| Compound | Symmetry | Case | Functional | Result |
|---|---|---|---|---|
| scandium aluminum nitride (ScAlN$_2$) | R$\bar{3}$m | biaxial ε$_∥$ = -0.5%, (10$\bar{1}$0) plane | rev-vdW-DF2 | volume 10 Å³/atom |
| tungsten molybdenum sulfide (WMoS$_4$) | - | nanosheet, biaxial strain ε$_∥$ = +1.5% | Stillinger-Weber (force field) | energy relative to the unstrained cell 5.532 meV/atom; mean in-plane stress, positive in tension 2.018 N/m |